First-principles data

crystal & symmetry & case & method & remark & total spin moment per cell [Bohr magnetons] & max. atomic spin moment m$_{s}$ [Bohr magnetons] \\
\hline
Ca$_{5}$As$_{4}$P$_{4}$ & C2/m & neutral vacant calcium site (site 2 of 3), 26-atom cell & DFT (LDA) & doubtful: the moment doesn't fit the electron count, so bands are partly filled on this k-mesh & 1.054 & 0.084 \\